DFT results

ωB97M-V//r2SCAN+rVV10 predicts that the reaction O-H* + SiH3(NiPr2) → O-SiH3* + HNiPr2 (first ligand exchange) on chlorinated α-Al2O3(0001), with 5.1 terminal Cl and 5.1 bridging OH per nm² (surface supercell of 1.37 nm²) (remark: not checked against measurements) has an adsorption energy before reaction (negative if bound) of -0.40 eV, a reaction energy (from the separated reactants to the separated products) of 0.37 eV and a reaction energy (from the separated reactants to the separated products, at the best site found) of 0.26 eV.
rev-vdW-DF2 predicts that the band of the bend of OH bonded to Hf and two Zr (the higher in wavenumber of 2 such; one mode per cell) at the reacting site before the step O-H* + O-HfCl3* → (O)2HfCl2* + HCl (earlier: HfCl4 binds at O-H and loses Cl as HCl) on OH-terminated monoclinic ZrO2(-111) (4.5 bridging OH nm⁻²) (simulation cell of 1.3 nm²) (remark: such values missed their lab check in r2SCAN+rVV10) has a harmonic wavenumber of 857 cm-1.